Computed values

| Compound | Space group | System | Theory | Ionization potential (IP) [eV] |
|---|---|---|---|---|
| CuNaC2(110) slab | P4/mmm, No. 123 | t_film = 7.9 Å | HLE17 | 6.26 |
| Pt3MnO8 | - | atomically thin sheet | DFT-HSE06 | 8.58 |
| BeRb4P2 | - | (11-20)-oriented slab, ~9 Å thick, indexed on the ordered crystal's axes, outermost Be replaced by Mg | DFT-r2SCAN | 2.79 |
| SiGe(001) slab | Pmma, No. 51 | H-capped slab of thickness 16.6 Å | DFT (LDA) | 4.66 |